Simulation summary

Crystal & Space group & Case & Functional & Remark & Result \\
\hline
calcium nickel nitride & P4₂/mmc & r2SCAN structure & PBEsol & - & a-axis ρ₀λ figure of merit in the constant-mean-free-path approximation 9.56 ×10⁻¹⁶ Ω m²; (ρ₀λ)_c, constant mean free path 278 ×10⁻¹⁶ Ω m²; resistivity scaling figure of merit ρλ (constant-λ approximation, from orientation-averaged σ) 14.1 ×10⁻¹⁶ Ω m² \\
LuAu₄ & I4/m & r2SCAN structure & r2SCAN+SOC & - & a-axis ρ₀λ figure of merit in the constant-mean-free-path approximation 17.0 ×10⁻¹⁶ Ω m²; (ρ₀λ)_c, constant mean free path 16.0 ×10⁻¹⁶ Ω m²; resistivity scaling figure of merit ρλ (constant-λ approximation, from orientation-averaged σ) 16.7 ×10⁻¹⁶ Ω m² \\
Li₂AuTl & F-43m & r2SCAN structure & PBEsol & the lattice has imaginary phonons at 295 K in one or more functionals & ρ₀λ figure of merit in the constant-mean-free-path approximation 10.7 ×10⁻¹⁶ Ω m² \\
tetragonal tungsten disilicide & I4/mmm & - & r2SCAN & not checked against measurements & a-axis ρ₀λ figure of merit in the constant-mean-free-path approximation 55.2 ×10⁻¹⁶ Ω m²; (ρ₀λ)_c, constant mean free path 45.2 ×10⁻¹⁶ Ω m²; direction-averaged ρ₀λ product (constant mean free path approximation) 51.4 ×10⁻¹⁶ Ω m² \\